| compound | space group | measured | functional | result |
|---|---|---|---|---|
| BaSi<sub>2</sub>O<sub>2</sub>N<sub>2</sub> | No. 60 | - | DFT-r2SCAN | density-of-states mass of conduction electrons 1.4 m_e; effective density of states for electrons at T = 300 K 4.1e+19 per cm³; energy separation to the next conduction band 0.00 eV; valence-band hole effective mass 2.5 m_e; valence-band density-of-states effective mass 2.2 m_e; effective density of states at the valence band edge at 300 K 8.4e+19 per cm³ |
| YAlIrO<sub>6</sub> | No. 163 | - | DFT-r2SCAN | hole effective mass m<sub>h</sub>* in the (001) plane 3.0 m_e; hole effective mass along [001] 2.5 m_e |
| Cu<sub>2</sub>ZnInS<sub>4</sub> | No. 121 | - | DFT-r2SCAN | unscreened Drude plasma energy 2.75 eV; lowest principal unscreened plasma frequency 2.49 eV; lowest plasmon energy 1.38 eV; width Δ(ħω) of the transparency band above the plasmon 0.43 eV; α<sub>s</sub> (opaque sample) 70 %; light transmittance τ<sub>v</sub> of a 10 nm layer 92 % |
| lithium yttrium fluoride (LiYF<sub>4</sub>) | No. 88 | band gap = 10.0 eV (scheelite) | GW (G₀W₀@r2SCAN) | calculated E<sub>g</sub> 12.5 eV |
| Sc<sub>3</sub>Ni<sub>7</sub>Al<sub>2</sub> | No. 166 | - | DFT-r2SCAN | bandwidth of hyperbolic dispersion 0.00 eV; interband ε<sub>2</sub> averaged over 800–2500 nm 48 |
| ScPt6Cu | P4/mmm | - | DFT-r2SCAN | reflection dip wavelength λ<sub>dip</sub> 610 nm; reflectivity at the bottom of the spectral dip 54 % |
| Sc2Pd3Si4 | Cmce | - | DFT-r2SCAN | Sc-site V<sub>zz</sub> -2.54 ×10²¹ V/m²; asymmetry parameter η of the Sc EFG tensor 0.83; magnitude of C<sub>Q</sub>(Sc) 13.5 MHz; highest zero-field quadrupole resonance frequency of the Sc nuclei 2.68 MHz |
| Sr5Rh | Pnma | - | DFT-r2SCAN | formation enthalpy -0.1 eV per atom |